Computed values

Formula  Space group  System  Functional  Remark  Result
Ca4Ni3CoSi8O24  P2  -  r2SCAN+U  -  computed band gap 3.83 eV
Cu2RuO5  P21  -  r2SCAN  -  largest atomic moment 0.85 μB; magnetisation 0.05 T; size of the spin polarisation at Fermi level 25 %
ZnMo4O8  C2  -  r2SCAN+U  -  density 5.68 g/cm³; energy above competing phases 148 meV/atom
CoGaTaS5  P-1, triclinic  -  r2SCAN+rVV10  -  density 5.08 g/cm³; energy above competing phases 146 meV/atom; cohesive energy 4.71 eV/atom
NiCo3S4  C2/m, monoclinic  -  r2SCAN+rVV10  -  formation energy -0.49 eV per atom
BeMnAl2O6  I4_1/amd, tetragonal  -  HSE06  -  net magnetic moment 0.00 μB per atom
Tm2YbS4  Pnma, orthorhombic  -  r2SCAN  -  volume 22.4 Å³ per atom
CuZnVO4  R3  -  r2SCAN+U+rVV10  -  bulk modulus 97 GPa
GdAlO2  P21/m  -  r2SCAN  -  largest atomic moment 6.84 μB; magnetisation 0.00 T; size of the spin polarisation at Fermi level 0.00 %; lead of parallel spins over the best other order -5 meV per magnetic atom
Sc5Pt2Bi  C2/c, monoclinic  -  the RPA on formation and cohesion (on r2SCAN's orbitals)  -  cohesive energy by the RPA 5.08 eV per atom; formation energy by the RPA -0.91 eV per atom
TiRu3O6  R3, rhombohedral  compare: mixture  RPBE against the same mixture relaxed again  -  energy in RPBE above the mixture of its competing phases 232 meV per atom
YMoAlC  C2/c  -  r2SCAN  -  density 5.75 g/cm³; energy above competing phases 10 meV/atom; cohesive energy 5.70 eV/atom; states at Fermi level 0.33 per eV per atom
LaYIrO5  P4/m, tetragonal  -  PET-OMat, harmonic, on a structure that the potential relaxed and DFT didn't  -  lowest optical phonon at Γ (negative if imaginary) by a learned potential 72 cm⁻¹; highest phonon at Γ without the LO shift by a learned potential 689 cm⁻¹; lowest phonon among the waves that double the cell (negative if imaginary) by a learned potential 47 cm⁻¹; most imaginary phonon (negative, or 0 if there is none) by a learned potential 0 cm⁻¹; top of the phonon spectrum by a learned potential 690 cm⁻¹; mean phonon frequency by a learned potential 297 cm⁻¹
CuAl2SbO6  Pnnm, orthorhombic  -  r2SCAN+rVV10  -  volume 10.1 Å³ per atom
Ni2GaAs  Pmn21  (012) surface, no spin  r2SCAN  -  surface energy 1.28 J/m²
LiGe  R-3m  (0001) surface  r2SCAN  -  ionization potential 2.67 eV
Cs3CoFe3O8  P1  transition: Curie  HSE06 fit to orders, Monte Carlo  from a doubtful fit  Curie temperature by the fit to orders in HSE06 889 K
(310) Y2CuTe4 surface  Fd-3m, cubic  -  r2SCAN  -  ionization potential 4.95 eV
SrCo2NbN3  Cmcm  -  r2SCAN  -  volume 15.5 Å³ per atom
CsBi11Fe12MoO38  Imm2, orthorhombic  -  r2SCAN+rVV10  -  density 6.56 g/cm³; energy above competing phases 136 meV/atom; cohesive energy 4.69 eV/atom
Sr2NiO4  I4/mmm, tetragonal  -  r2SCAN  -  shear modulus 48 GPa; Young's modulus 129 GPa
PtO(SeO4)  P-1, triclinic  -  r2SCAN+rVV10  -  net magnetic moment 0.00 μB per atom
CaNb6Ga  Pm-3, cubic  -  r2SCAN  -  formation energy 0.30 eV per atom
ZrMn3Si8B48  Pm, monoclinic  -  r2SCAN  the magnetic order is undecided  largest atomic moment 3.96 μB; magnetisation 0.06 T; size of the spin polarisation at Fermi level 86 %; lead of parallel spins over the best other order -5 meV per magnetic atom
magnesium carbodiimide  Pnma, orthorhombic  -  r2SCAN+rVV10  -  volume 10.4 Å³ per atom
La4Zn5P  P-1, triclinic  -  r2SCAN  -  density 6.14 g/cm³; energy above competing phases 31 meV/atom; cohesive energy 3.29 eV/atom; states at Fermi level 0.86 per eV per atom
GaNbWO6  Cmmm, orthorhombic  -  r2SCAN  -  formation energy -2.36 eV per atom
NaCu2MnTc4O12  Immm  -  r2SCAN+U+rVV10  -  largest atomic moment 3.44 μB; magnetisation 0.00 T; lead of parallel spins over the best other order -207 meV per magnetic atom
NbCrSn4  F222  -  PBEsol  -  largest atomic moment 1.41 μB; magnetisation 0.00 T; size of the spin polarisation at Fermi level 0.00 %; lead of parallel spins over the best other order -20 meV per magnetic atom
RbSmGaH7  P-1, triclinic  -  r2SCAN  -  density 3.96 g/cm³; energy above competing phases 48 meV/atom
Cs5BaMg6Mn6Bi12  Pmmm, orthorhombic  -  r2SCAN  -  net magnetic moment 0.83 μB per atom
Nb3TeI6Br  P3m1, trigonal  -  rev-vdW-DF2  -  volume 31.2 Å³ per atom